Crystal & System & Functional & Remark & ¹⁷O quadrupolar coupling constant C_Q [MHz] \\
\hline
InGaZnO₄ (amorphous, low density, 5.53 g/cm³) & O atom (bonded to 1 In and 2 Zn at 1.91 to 2.05 Å), no defects, quench #3 & LAK on r2SCAN geometries & such values missed their lab check; a learned potential made the glass & 4.65 \\